DFT results

## an N vacancy near the interface of h-BN on monolayer WSe2, 5.1 Å into the h-BN from interface 1, at a site bonded to 3 B
HSE06+D3(BJ) results
remark: one site in one model; this method missed its lab check
isotropic 11B hyperfine parameter at the most spin-polarized atom in charge state 0: 244.3 MHz